{"formula": "fluorinated monoclinic HfO2(-111), with 18.3 F per nm², then modified (O replaced by 2 F: 2.3 per nm²)", "case": "recoil ejection of HfF from the surface, E_recoil = 11.92 eV applied to HfF as a whole along the outward surface normal, 4 Hf-F and 1 Hf-O surface bonds, Hf 2.01 Å below the topmost atom, 1.31 nm² cell, 0 K, single trajectory, desorbing fragment = kicked atoms and any ligands dragged along, minus those lost", "xc": "r²SCAN molecular dynamics", "E⊥ of the departing fragment at 215.53 fs [eV]": 1.09}